Calculations on an O atom (bonded to 2 Ga and 1 Zn; 3.14 Å from the defect) at interstitial H (charge +1; as a hydroxyl; nearest metals In at 2.6 Å, In at 2.6 Å, In at 2.9 Å, Ga at 3.1 Å and In at 3.1 Å) in underdense amorphous InGaZnO₄ of density 5.24 g/cm³ with r2SCAN meta-GGA (remark: such values missed their lab check; a learned potential made the glass; the sign means little, as η is near 1) yield a quadrupole coupling C_Q of ¹⁷O of 4.29 MHz and a field-gradient asymmetry η of 0.99.